Calculations on orthorhombic Pt3Pd2Fe4 [No. 42] with HSE06 (remark: doubtful: it includes the strain energy of another functional's geometry) yield a ΔE_mix vs. I4/mmm Fe4Pd5 and I4/mmm Fe4Pt5 of -11.58 meV atom⁻¹.